First-principles data

When Hg2GePbP4 (space group I-4) is calculated with MACE-MPA-0 (machine-learned potential), the enthalpy of formation is 0.2 eV atom⁻¹.
We ran DFT (r2SCAN) on Pd3AuBi6Sb2(0001) surface (space group #148) (4.0-Å-thick slab) and found that its average nearest-neighbour interatomic distance is 2.855 angstrom, its film thickness (nucleus to nucleus) is 1.879 angstrom and its closest atom–atom distance is 2.845 angstrom.